Computed values

We ran r²SCAN+rVV10 on the reaction Hf-O + HF → Hf-F + H-O of one molecule with one Hf-O bond in Hf2Si2O5N2 (amorphous) (at one 2.04 Å bond picked for a low transition state, with the attacked Hf bonded to 2 N and 3 O, and the leaving O to 3 Hf at angles of 100° and 143° to the bond, at the transition state) (remark: a learned potential made the glass; the attacked bond doesn't fully break) and found that its Bader charge of the attacked Hf is 2.55 e, its Bader charge of the leaving O is -1.32 e, its Bader charge of the molecule's F is -0.78 e and its Bader charge of the transferred H is 0.74 e.
When the reaction Hf-O + NH3 → Hf-NH2 + H-O of one molecule with one Hf-O bond in HfO2 (amorphous) (at one 3.55 Å bond picked for a low transition state, with the attacked Hf bonded to 6 O, and the leaving O to 3 Hf at angles of 85°, 95° and 126° to the bond, with the molecule beside it, before it reacts) is calculated with r²SCAN+rVV10 (remark: a learned potential made the glass; other bonds change too), the Bader charge of the attacked Hf is 2.63 e, the Bader charge of the leaving O is -1.34 e, the Bader charge of the molecule's N is -1.44 e and the Bader charge of the transferred H is 0.53 e.